Simulation summary

1. Mn₂Hg₂SeTe₃ (No. 8), cell parameters taken from Zn₂Hg₂SeTe₃: PBEsol+DMFT largest paramagnetic-state d-shell local moment at long times 4.346 Bohr magnetons, largest unscreened (instantaneous) d-shell local moment 4.399 Bohr magnetons